First-principles data

1. Cu₂GaO₄ in R-3m, double counting: following, bands: r2scan, kelvin: 600: r²SCAN+DMFT at 600 K change in resistivity ρ on lowering the assumed scattering rate from Γ to Γ/10 77 %